rearranged form of bare monoclinic HfO2(001), then modified (O replaced by 2 F: 2.8 per nm²), recoil ejection of Hf from the surface, kick along the outward normal to the Hf atom, which has 4 Hf-O and 2 Hf-F bonds to the surface and lies 1.21 Å below the highest atom, 1.06 nm² cell at 0 K, one trajectory after a recoil of 17.24 eV, the departing fragment being the kicked atoms with any ligands that hung on them, less any that have broken away
functional: r2SCAN molecular dynamics
kinetic energy of the departing fragment along the normal (at 145.09 fs): 1.04 eV
kinetic energy of the departing fragment along the normal (at 188.08 fs): 1.30 eV